DFT results

When HF with TFA additive at 120 °C, 20000 Pa is calculated with PySCF (B3LYP, small basis) (remark: the pressure is the additive's, beside 1,000 Pa of HF), the helper-assisted transition-state energy on nitride is -0.44 eV, the fractional contribution of the additive to the nitride etch rate is 1, the log10 of the nitride etch rate in nm/min is 0.42 and the log10 of the selectivity ratio in favor of nitride is 6.67. We ran PBE on Pt1 Re1 in Pmma and found that its E_f is -0.1 eV/atom. We ran HSE (32% exact exchange) on Al₃₈Ga₈In₂N₄₈:S at a strain of +0.6% and found that its energy above the strain-free binary end members is 28 meV per cation. When 47% GaAs-alloyed InAs:Be (N_Be = 10^19.15 cm⁻³, T_growth = 900 °C, anion share = 0.58) is calculated with VASP (PBEsol with hybrid band edges), the log10 of the hole concentration in cm⁻³ is 19.15, the acceptor ionisation energy is 0.0173 eV, the log10 of the compensating charge concentration in cm⁻³ is 16.69 and the dopant supersaturation is -0.337 eV. When Ba1 O6 Pd1 Te1 in P312 is calculated with r2SCAN+rVV10, the magnetic moment per atom is 0.0 μB/atom. When the (1 1 0) face of Ba2 H1 P2 Pd2 in P2₁ is calculated with r2SCAN, the surface energy per unit area is 0.5 J m⁻². We ran VASP (PBEsol with hybrid band edges) on cubic GaN, doped with 10^15.6 cm⁻³ Mg, grown at 1000 °C with anion share 1 and 10^−1 bar of hydrogen, annealed at 800 °C (remark: hydrogen from H2 or its compound with the anion, whichever gives it the lower chemical potential) and found that its acceptor ionisation energy is 0.127 eV. When the (10-14) face of Bi2 Li1 Te4 in R-3m is calculated with r2SCAN, the surface energy per unit area is 0.1 J m⁻². We ran r2SCAN on Cd1 K2 O4 Si1 in I-4 and found that its E_f is -2.2 eV/atom. We ran r2SCAN on ErZrOs2 in P4/mmm and found that its volumetric mass density is 14.58 g cm⁻³ and its density of states at the Fermi level is 0.388 per eV per atom. When the (10-11) face of neptunium diboride in P6/mmm is calculated with PBE, the surface energy per unit area is 2.2 J m⁻². We ran r2SCAN on Ca4Cu2ZnSi3 in P21/m and found that its E_f is -0.4 eV/atom. We ran r2SCAN on MgNi6Sb in Fm-3m and found that its magnetic moment per atom is 0.2 μB/atom. We ran r2SCAN+rVV10 on delafossite LuAgO₂ and found that its E_f is -2.5 eV/atom. When the (11-20) face of Ba1 Li1 Rh4 in P-6m2 is calculated with r2SCAN, the surface energy per unit area is 1.1 J m⁻². We ran HSE06 on alpha-strontium carbodiimide and found that its computed Eg is 4.9 eV. When LiNbCl6 in R-3 is calculated with r2SCAN+rVV10, the computed Eg is 2.4 eV. We ran HSE06 on Li4 N3 Ta1 in Ibca and found that its computed lowest direct bandgap is 4.00 eV. When the (210) surface of RhPtGe in Pnma is calculated with r2SCAN, the workfunction is 4.9 eV. When iodosyl sulfate in C2/c is calculated with HSE06, the computed lowest direct bandgap is 3.23 eV. When B2 C1 Ir2 Pa1 in I4/mmm is calculated with r2SCAN, the E_f is -0.7 eV/atom. When the cation-first junction between MgZnSeTe and underlying Ga₃InP₃Sb held at +2.25% strain is calculated with our DFT code (PBE) (remark: positive if it keeps its carrier in the second material), the ΔEv is 0.842 eV and the ΔEc is 0.151 eV. We ran r2SCAN on the (0 0 1) face of Ga2 Hf1 in I4₁/amd and found that its workfunction is 4.0 eV. When Cd displaced from its lattice site in AlP at +0.2% strain is calculated with PBEsol, the Frenkel pair formation energy is 4.73 eV.